Calculated properties

1. La₃Pd₂Al₉ (Immm): r2SCAN shear modulus μ 52 GPa, tensile modulus 128 GPa
2. LiMnW₂O₈ (C2/c): r2SCAN+U shear modulus μ 55 GPa, tensile modulus 144 GPa